Ba3In2Ge3 (Cmcm) / HSE06 / calculated band gap 0.0 eV
Y2Se (P-3m1) / HSE06 / calculated band gap 0.0 eV
Cs3Ca2At2Br5 (I4/mmm) / HSE06 / calculated band gap 4.7 eV
Ba3MgRe2N6 (P-3m1) / HSE06 / calculated band gap 2.1 eV